{"compound": "extra H atom at an interstitial site near the amorphous Al₂O₃/amorphous InGaZn₄O₇ interface", "system": "1.7 Å from interface 2 in a-InGaZn₄O₇, bonded to 1 O for q = +1 and to 2 Zn for q = -1", "method": "HISS", "remark": "one site in one model; shallow levels aren't counted; its depth differs with its charge", "stable charge state across the a-InGaZn₄O₇ band gap [e]": 1}
{"compound": "an O vacancy near the interface of amorphous HfO2 on amorphous InGaZn4O7", "system": "4.3 Å into the amorphous HfO2 from interface 2, at a site bonded to 4 Hf", "method": "TASK", "remark": "one site in one model; shallow levels aren't counted; a lower structure may be missing", "stable charge state across the a-InGaZn₄O₇ band gap [e]": 2}